Calculations on Co2NiAu6Ga6 (R3) with HISS (remark: doubtful: it includes the strain energy of another functional's geometry) yield a mixing energy relative to CoAu2Ga2 and NiAu2Ga2 in the P3m1 structure of 243.3 meV per atom.